Simulation summary

1. PtC2O2Cl2 in Cmcm: DFT (r2SCAN) high-frequency dielectric constant ε∞ 2.58
2. RaSrHf2O6 in #65: DFT (r2SCAN) high-frequency dielectric constant ε∞ 4.25, lowest zone-center optical phonon frequency 44 cm-1, highest Γ-point phonon frequency including LO–TO splitting 820 cm-1